Computed values

[PBEsol ΔSCF on r2SCAN+rVV10 geometries] α-quartz SiO2(0001) with a geminal silanol density of 9.7 nm⁻², Cl atom (bonded to Ta; Cl-Ta 2.26 Å) of intact adsorbed TaCl5, surface concentration Γ = 0.70 nm⁻² (remark: its lab check passed, but had no case like this): EB(Cl 2p3/2) (adsorbate-free surface E_vac = 0, calibrated to one experimental line) = 205.23 eV